{"formula": "gas-phase dissociative ionization e⁻ + HfCp2(NH2) → HfCp2⁺ + NH2 + 2 e⁻", "xc": "B2GP-PLYP-D3(BJ)//ωB97X-D3(BJ)", "remark": "not checked against measurements", "thermodynamic threshold energy at 0 K [eV]": 9.90}
{"formula": "the gas-phase dissociative ionization e⁻ + Ru(CO)(PMe3) → Ru(CO)⁺ + PMe3 + 2 e⁻", "xc": "r2SCAN-D4//ωB97X-D3(BJ)", "remark": "not checked against measurements; a ground state's spin is unsure", "thermodynamic threshold energy at 0 K [eV]": 9.73}
{"formula": "dipolar dissociation (DD) channel e⁻ + CH2FCHF2 → H⁻ + [CHF2CHF]⁺ + e⁻ (gas phase)", "case": "parent molecule: 1,1,2-trifluoroethane", "xc": "PBE0-D3(BJ)//ωB97X-D3(BJ)", "remark": "not checked against measurements", "thermodynamic threshold energy at 0 K [eV]": 12.85}
{"formula": "H-atom loss on electron ionization of gaseous FeH2(CO) (products: FeH(CO)⁺ + H + 2 e⁻)", "xc": "r2SCAN-D4//ωB97X-D3(BJ)", "remark": "not checked against measurements; a ground state's spin is unsure", "thermodynamic threshold energy at 0 K [eV]": 9.92}